Computed values

Compound, Symmetry, Case, Theory, Remark, Result
LaGa3 intermetallic, I4/mmm, -, PBEsol+SOC, doubtful: it includes the strain energy of another functional's geometry, formation energy per atom -0.5 eV per atom
InFeIr2, P4/mmm, P4/mmm order with 67% unlike pairs, PBEsol+DMFT, -, largest lasting magnetic moment of any d shell in the paramagnetic regime 2.822 Bohr magnetons; largest unscreened (instantaneous) d-shell local moment 2.978 Bohr magnetons